Zn3Mo2O9 in P21/m; HSE06 (remark: doubtful: it includes the strain energy of another functional's geometry); formation enthalpy -1.83 eV/atom
InFeIr2O7 in Imma, orthorhombic; PBEsol (remark: not the ground state); formation enthalpy -1.03 eV/atom